Simulation summary

Formula; Space group; Method; Computed band gap [eV]
SrAg2; Imma; DFT-r2SCAN; 0.00